| compound | system | functional | remark | C11 (2D, monolayer) [N/m] | C12 (2D, monolayer) [N/m] |
|---|---|---|---|---|---|
| SnSe₂ bilayer with antiparallel layers shifting laterally from AbC AcB to AbC BaC stacking order | under a normal load of 1 GPa, stacking sequence read from the bottom, uppercase = anion | LDA | not checked against measurements | 67.7 | 17.0 |